transition-state theory on r²SCAN+rVV10 (no better than guessing on published processes) gives the initial uptake of bis(ethylcyclopentadienyl)ruthenium after the inhibitor N,N-dimethylaniline (100 Pa; a full layer wherever it stays) on uncovered Ru(0001) vs. NH2/NH-terminated amorphous Si3N4 (4.3 and 4.3 per nm² respectively) (10 Pa precursor partial pressure) (remark: this method missed its lab check on sticking probabilities; first steps on ideal surfaces, not a film's selectivity; one patch of a glass that a learned potential made; the slab has a lower form; this approach missed its lab check on selectivity; uptake on Ru(0001) is rough; uptake on Si3N4 is rough) a log10 of the uptake rate on Ru(0001) over that on Si3N4 (150 °C) of 12.9, a log10 of the uptake rate on Ru(0001) over that on Si3N4 (250 °C) of 10.4 and a log10 of the uptake rate on Ru(0001) over that on Si3N4 (350 °C) of 8.7.